compound	symmetry	experiment	functional	result
cubic ZnReHf2	Fm-3m, cubic	-	GGA-PBEsol	density 14.59 g/cm³; states at Fermi level 0.49 per eV per atom
monoclinic IrSiSe	P2_1/c, monoclinic	-	r²SCAN	density 9.55 g/cm³; cohesive energy 5.42 eV/atom
trigonal Zr2Mg2Tb3Na2B8	P-3m1, trigonal	-	r2SCAN+rVV10	density 5.18 g/cm³; energy above competing phases 36 meV/atom; states at Fermi level 0.30 per eV per atom
hexagonal ordered Mg0.8Cd0.2S	P6_3/mmc, hexagonal	-	r2SCAN+rVV10	density 3.39 g/cm³; energy above competing phases 52 meV/atom; cohesive energy 3.86 eV/atom
triclinic Ti8PtGe16O47	P1, triclinic	-	HSE	density 4.44 g/cm³
monoclinic MgCa3Sb2N6	C2/m, monoclinic	-	r2SCAN+rVV10	density 5.22 g/cm³; energy above competing phases -4 meV/atom; cohesive energy 4.29 eV/atom
alpha-Bi2Pd	C2/m, monoclinic	density 11.65 g/cm³ (α, X-ray density)	r²SCAN	density 11.31 g/cm³; energy above competing phases 18 meV/atom; cohesive energy 3.08 eV/atom; states at Fermi level 0.36 per eV per atom
monoclinic Cu8Bi7GeS16	Pm, monoclinic	-	r²SCAN	density 6.14 g/cm³; energy above competing phases 29 meV/atom; cohesive energy 3.42 eV/atom; states at Fermi level 0.22 per eV per atom